First-principles data

Compound  Space group  Case  Theory  Remark  Surface energy [J/m2]
Cs3Ag2Cl3Br2  I4/mmm  (100)-oriented surface, 7.7 Å thick film  HISS  doubtful: it includes the strain energy of another functional's geometry  0.13
ZrPtZnIn  F-43m  (110) surface, 9.3 Å film  r²SCAN  -  1.05
AgRu  R-3m  (11-20)-oriented surface, 5.4 Å thick film  CHGNet 0.3.0 (machine-learned potential)  -  0.99
ordered Cd0.5Zn0.5Te  Pmc21  (110)-oriented surface, 7.7 Å thick film  GGA-PBEsol  -  0.25
Cd6SSe5  Cmmm  (100)-oriented surface, 8.4 Å thick film  r²SCAN  -  0.36
YbAl2Ge2  P-3m1  (0001)-oriented surface, 13.5 Å thick film  GGA-PBEsol  -  0.98
Ca4AgCuN2  Amm2  (110) surface, 4.3 Å film  r²SCAN+SOC  doubtful: it includes the strain energy of another functional's geometry  1.31
YZn2Ga2  I4/mmm  (100)-oriented surface, 10.1 Å thick film  r²SCAN  doubtful: the cells may differ in a second way, such as a distortion that only some of them made, so their differences needn't come from the stated change  1.17
ZrCu2Zn  Fm-3m  (110)-oriented surface, 6.5 Å thick film  r²SCAN+D3(BJ)  -  2.22
Heusler ScCu2Ga  Fm-3m  (110)-oriented surface, 8.6 Å thick film  GGA-PBEsol  -  1.58
Au3InSbBi  P21/m  (001)-oriented surface, 8.8 Å thick film  r²SCAN  doubtful: it includes the strain energy of another functional's geometry  0.35
Pb3SnSe2Te2  Cm  (010) surface, 11.0 Å film  r²SCAN+rVV10+SOC  doubtful: it includes the strain energy of another functional's geometry  0.44
MnGa2O4  C2/m  (010) surface, 6.0 Å film  HSE06  not the ground state  0.89
AuAlS2  P2/c  (110) surface, 12.6 Å film  HISS  doubtful: it includes the strain energy of another functional's geometry  0.64
Mg4PdZn2  R-3m  (0001)-oriented surface, 14.4 Å thick film  HISS  doubtful: it includes the strain energy of another functional's geometry  0.75
Sc5ZrAu4  P4/mmm  (110)-oriented surface, 9.3 Å thick film  HSE06  doubtful: it includes the strain energy of another functional's geometry  1.21
Zr2IrZn  P21/m  (010)-oriented surface, 8.6 Å thick film  optB88-vdW  doubtful: it includes the strain energy of another functional's geometry  2.09
LaYNiCu  Amm2  (010)-oriented surface, 7.5 Å thick film  r²SCAN  -  1.11
ScVB4  P6/mmm  (11-20)-oriented surface, 9.1 Å thick film  LDA  doubtful: it includes the strain energy of another functional's geometry  3.85
ordered Ba0.5Ca0.5AgZn  P-3m1  (11-20)-oriented surface, 7.0 Å thick film  GGA-PBEsol  -  0.79
BaIrGe  P4/nmm  (100) surface, 10.5 Å film  HISS+SOC  doubtful: it includes the strain energy of another functional's geometry  0.83
Tl5BiSe4  C2/m  (110)-oriented surface, 8.3 Å thick film  r²SCAN  -  0.25
LaNi2Ga  P63/mmc  (10-10)-oriented surface, 7.2 Å thick film  HSEsol  doubtful: it includes the strain energy of another functional's geometry  1.66
Rb2AgCoCl6  P-3m1  (10-10)-oriented surface, 11.8 Å thick film  GGA-PBEsol  -  0.11
Ba3MoO6  C2/m  (010) surface, 12.1 Å film  r²SCAN+D3(BJ)  doubtful: the cells may differ in a second way, such as a distortion that only some of them made, so their differences needn't come from the stated change  0.78
Sc2S2Te  Immm  (010)-oriented surface, 10.1 Å thick film  LDA  doubtful: it includes the strain energy of another functional's geometry  0.52
Ag3InGa3  P63/mmc  (0001)-oriented surface, 9.5 Å thick film  PET-OMat-S (machine-learned potential)  -  0.42
Sr2MgSn  Fm-3m  (110)-oriented surface, 11.3 Å thick film  rev-vdW-DF2  doubtful: it includes the strain energy of another functional's geometry  0.58
RhCo2  P4/nmm  (100)-oriented surface, 5.2 Å thick film  optPBE-vdW  doubtful: it includes the strain energy of another functional's geometry  2.39
HfMoN  P4/nmm  (110)-oriented surface, 9.0 Å thick film  MACE-MPA-0 (machine-learned potential)  -  2.00
Na2HgF4  C2/m  (001) surface, 15.3 Å film  r²SCAN  -  0.29
MgZn6Ga2  Immm  (010)-oriented surface, 14.9 Å thick film  r²SCAN  -  0.94